First-principles data

With r2SCAN meta-GGA, we obtain for near-interface In_Hf in an a-HfO₂/a-In₂O₃ stack (2.2 Å from interface 1 in a-HfO₂, coordinated by 6 O) (remark: one site in one model; a metastable level in HSE06; the same calculation in HSE06 missed its lab check) a 0/-1 trap level above the valence band edge of amorphous In₂O₃ of 0.39 eV.